Formula & Symmetry & System & Method & Remark & ΔE$_f$ [eV atom⁻¹] \\
\hline
LaSnO$_2$Br & Fmm2, #42 & - & MACE-MPA-0 (machine-learned potential) & - & -2.45 \\
ZrTe$_2$ & R$\bar{3}$m, #166 & freestanding sheet, 1 ML & DFT-LDA & doubtful: it includes the strain energy of another functional's geometry & -0.79 \\
Ca$_2$SiTe$_2$Se$_2$ & Cmmm, #65 & - & GGA-PBEsol & - & -0.93 \\
Hf2TaS4Se2 & C2/m & sheet, 1 layer & HSE06+D3(BJ) & doubtful: it includes the strain energy of another functional's geometry & -1.35 \\
Sn$_4$GeSe$_5$ & I4, #79 & - & GGA-PBEsol & - & -0.40 \\
Au$_4$Ag$_3$In$_2$ & C2/m, #12 & - & r²SCAN & - & -0.14 \\
Fe$_3$Pt$_2$Ni$_5$ & P4/mmm, #123 & - & SevenNet-0 (machine-learned potential) & - & 0.04 \\
A15 V$_3$Pd & - & - & GGA-PBEsol & - & -0.16 \\
Cu$_2$HfS$_3$ & P2$_1$/m, #11 & - & PET-MAD-S 1.6 (machine-learned potential) & - & -1.06 \\
Ru$_4$Co$_9$Cu & P3m1, #156 & - & DFT-LDA & doubtful: it includes the strain energy of another functional's geometry & 0.15 \\
LuCuO$_2$ & R$\bar{3}$m, #166 & - & r2SCAN+rVV10 & - & -2.61 \\
SrPd$_4$In & F$\bar{4}$3m, #216 & - & BLYP & doubtful: it includes the strain energy of another functional's geometry & -0.50 \\
CdHg$_3$Se$_2$Te$_2$ & R3m, #160 & - & BEEF-vdW & doubtful: it includes the strain energy of another functional's geometry & -0.15 \\
Fe2Pd12ZnHg & I4/mmm & - & GGA-PBEsol & - & -0.15 \\
Pd$_6$CuAg$_3$Sb$_2$ & Cm, #8 & - & r²SCAN & doubtful: it includes the strain energy of another functional's geometry & -0.21 \\
CsKLi$_2$TiSe$_4$ & P2, #3 & - & GGA-PBEsol & - & -1.27 \\